DFT results

According to PBEsol ΔSCF on r2SCAN+rVV10 geometries, a surface Mo atom (bonded to H and 10 Mo; level with the adsorbate-free surface's top heavy atom; one of 2 alike) beside the adsorbed product of the step SiHMe3 → SiMe3* + H* on clean Mo(110) surface (areal coverage of 0.89 per square nanometer) (remark: its lab check passed, but had no case like this; the product may have lower forms) has a Mo 3d5/2 core-electron binding energy (CEBE) from EF on a scale anchored to one measured line of 227.69 eV and a Mo 3d5/2 relative binding energy (substrate line set to zero) of -0.21 eV.